First-principles data

Y2Ir3Zn (R-3m) by DFT-PBEsol => resistivity times mean free path, ρλ (in the basal plane) 14.88 10⁻¹⁶ Ω m², resistivity times mean free path, ρλ (along c) 12.95 10⁻¹⁶ Ω m², Poisson's ratio (Hill average) 0.335, longitudinal speed of sound in a polycrystal 4.511 km/s, transverse speed of sound in a polycrystal 2.249 km/s, elastic Debye temperature 290.1 K
TiPtAl2 (P4/mmm, no. 123), cell parameters taken from TiNiAl2 by DFT-PBEsol => resistivity times mean free path, ρλ (in the basal plane) 20.46 10⁻¹⁶ Ω m², resistivity times mean free path, ρλ (along c) 17.77 10⁻¹⁶ Ω m²
V2Pd (P4/nmm, no. 129) by DFT-PBEsol => resistivity times mean free path, ρλ (in the basal plane) 7.086 10⁻¹⁶ Ω m², resistivity times mean free path, ρλ (along c) 21.02 10⁻¹⁶ Ω m², Poisson's ratio (Hill average) 0.377, longitudinal speed of sound in a polycrystal 5.649 km/s, transverse speed of sound in a polycrystal 2.507 km/s, elastic Debye temperature 353.7 K
hcp Cd (P63/mmc) by DFT-PBEsol (remark: doubtful: it relaxed to a cell whose proportions differ from the given one's by over 8%) => resistivity times mean free path, ρλ (in the basal plane) 11.57 10⁻¹⁶ Ω m², resistivity times mean free path, ρλ (along c) 9.451 10⁻¹⁶ Ω m²